Computed values

## wurtzite BeO with Mg on 16.7% of the cation sites, stress-free, one quasi-random Be40Mg8O48 cell, uniform polarization reversal through the layered hexagonal structure
DFT (LDA) results
spontaneous polarisation along c, taken as half the switched charge: 113.5 μC/cm2